Computed values

karelianite (divanadium trioxide), (11-20) slab, t_film = 4.8 Å by HSE06 (remark: doubtful) => conduction band minimum below the vacuum level 4.34 eV